First-principles data

Task: estimate the r2SCAN meta-GGA result for RuVAs (Pnma, No. 62).
Answer: field gradient Vzz (V) 2.33 ×10²¹ V/m², field gradient's asymmetry (V) 0.77, quadrupole coupling size (V) 2.92 MHz, highest NQR line (V) 0.587 MHz, field gradient Vzz (Ru) -2.44 ×10²¹ V/m² and field gradient's asymmetry (Ru) 0.11

Task: estimate the r2SCAN meta-GGA result for TiTe (Pnma, No. 62).
Answer: field gradient Vzz (Ti) -1.84 ×10²¹ V/m², field gradient's asymmetry (Ti) 0.22, quadrupole coupling size (Ti) 11.0 MHz, highest NQR line (Ti) 2.34 MHz, field gradient Vzz (Te) 3.19 ×10²¹ V/m² and field gradient's asymmetry (Te) 0.46

Q: What does r2SCAN meta-GGA give for Au6Ag2Sb (Cmmm, No. 65)?
A: The field gradient Vzz (Ag) is -2.40 ×10²¹ V/m², the field gradient's asymmetry (Ag) is 0.75, the field gradient Vzz (Sb) is 13.7 ×10²¹ V/m², the field gradient's asymmetry (Sb) is 0.39, the quadrupole coupling size (Sb) is 180 MHz and the highest NQR line (Sb) is 52.5 MHz.

Q: What does r2SCAN meta-GGA give for PdRbH2 (Cmcm, No. 63)?
A: The field gradient Vzz (Rb) is 4.20 ×10²¹ V/m², the field gradient's asymmetry (Rb) is 0.44, the quadrupole coupling size (Rb) is 13.5 MHz, the highest NQR line (Rb) is 6.98 MHz, the field gradient Vzz (Pd) is 16.9 ×10²¹ V/m² and the field gradient's asymmetry (Pd) is 0.77.

Task: estimate the r2SCAN+rVV10 result for InK2RbSb2 (Ibam, No. 72).
Answer: field gradient Vzz (Rb) -6.68 ×10²¹ V/m², field gradient's asymmetry (Rb) 0.25, quadrupole coupling size (Rb) 21.6 MHz, highest NQR line (Rb) 10.9 MHz, field gradient Vzz (K) -2.34 ×10²¹ V/m² and field gradient's asymmetry (K) 0.40

Task: estimate the r2SCAN meta-GGA result for Ir3Zr2Si (R-3m, No. 166).
Answer: field gradient Vzz (Zr) 2.72 ×10²¹ V/m², field gradient's asymmetry (Zr) 0.00, quadrupole coupling size (Zr) 11.6 MHz, highest NQR line (Zr) 3.47 MHz, field gradient Vzz (Si) -2.02 ×10²¹ V/m² and field gradient's asymmetry (Si) 0.00

Q: What does r2SCAN meta-GGA give for Zn4Ni15Sc (P4/mmm, No. 123)?
A: The field gradient Vzz (Sc) is -0.04 ×10²¹ V/m², the field gradient's asymmetry (Sc) is 0.00, the quadrupole coupling size (Sc) is 0.229 MHz and the highest NQR line (Sc) is 0.049 MHz.

Task: estimate the r2SCAN+U result for ZrFeSr2O6 (P4/mmm, No. 123).
Answer: field gradient Vzz (Zr) 13.0 ×10²¹ V/m², field gradient's asymmetry (Zr) 0.00, quadrupole coupling size (Zr) 55.4 MHz and highest NQR line (Zr) 16.6 MHz

Q: What does r2SCAN meta-GGA give for CsV2O13I3 (Ima2, No. 46)?
A: The field gradient Vzz (Cs) is 5.28 ×10²¹ V/m², the field gradient's asymmetry (Cs) is 0.19, the quadrupole coupling size (Cs) is 0.438 MHz, the highest NQR line (Cs) is 0.094 MHz, the field gradient Vzz (V) is 7.11 ×10²¹ V/m² and the field gradient's asymmetry (V) is 0.92.

Task: estimate the r2SCAN meta-GGA result for YAgRbF5 (C2/c, No. 15).
Answer: field gradient Vzz (Y) 5.08 ×10²¹ V/m² and field gradient's asymmetry (Y) 0.60

Task: estimate the r2SCAN meta-GGA result for IrNi5Ti2 (Pbam, No. 55).
Answer: field gradient Vzz (Ti) 0.79 ×10²¹ V/m², field gradient's asymmetry (Ti) 0.20, quadrupole coupling size (Ti) 4.75 MHz and highest NQR line (Ti) 1.01 MHz

Q: What does r2SCAN+rVV10 give for Ca5Sb2As2 (Cmce)?
A: The field gradient Vzz (Sb) is 45.9 ×10²¹ V/m², the field gradient's asymmetry (Sb) is 0.08, the quadrupole coupling size (Sb) is 603 MHz, the highest NQR line (Sb) is 181 MHz, the field gradient Vzz (As) is -1.56 ×10²¹ V/m² and the field gradient's asymmetry (As) is 0.27.